Q: What does r2SCAN meta-GGA give for a neutral In vacancy in Zr4Pt4In3Te (space group P-43m) (In-rich)?
A: The formation energy is 2.80 eV.

Task: estimate the r2SCAN meta-GGA result for the (10-1) surface of Na2PtCuSn2 (space group P21/m) (remark: on (10−1), C next to Cu, O to Cu, Na and Sn).
Answer: barrier to splitting adsorbed CO2 in r2SCAN 1.02 eV, barrier to splitting gaseous CO2 in r2SCAN 0.38 eV, energy of CO2's fragments side by side in r2SCAN -0.13 eV and transition-state energy for splitting CO2 in r2SCAN 0.38 eV

Task: estimate the r2SCAN meta-GGA result for the (211) surface of MoRe2As7 (space group I4/mmm) (remark: on (211), next to Re).
Answer: energy of H2's fragments side by side in r2SCAN -0.94 eV

Task: estimate the r2SCAN+rVV10 result for the (100) surface of SiSeS (space group P21/c).
Answer: surface energy 0.11 J/m2

Task: estimate the r2SCAN+rVV10 result for Na2GeSe3 (space group Cmc21).
Answer: volume 28.3 Å³/atom

Task: estimate the r2SCAN meta-GGA result for HfCu4Al8 (space group I4/mmm).
Answer: formation energy -0.25 eV/atom

Task: estimate the r2SCAN meta-GGA result for the (010) face of Ag1 Ca2 O6 Re1 (space group P2<sub>1</sub>/c).
Answer: ionization potential 5.59 eV

Q: What does r2SCAN+U give for Fe2 Mg7 O9 (space group Fm-3m)?
A: The shear modulus is 111 GPa and the Young's modulus is 273 GPa.

Task: estimate the r2SCAN meta-GGA result for the (10-11) face of hexagonal ZrP (space group P6<sub>3</sub>/mmc).
Answer: surface energy 1.60 J/m2

Q: What does r2SCAN+rVV10 give for Mo2 O11 Pb1 Se2 (space group P-1)?
A: The computed least direct gap is 2.59 eV.

Q: What does r2SCAN meta-GGA give for Al2 Pt1 Y1 (space group Cmcm)?
A: The density is 7.38 g/cm³, the energy above competing phases is -29 meV/atom, the cohesive energy is 5.33 eV/atom and the states at Fermi level is 0.33 per eV per atom.

Q: What does r2SCAN+rVV10 give for Al1 Mg5 Sb1 Te7 Zn2 (space group Pmm2)?
A: The formation energy is -0.79 eV/atom.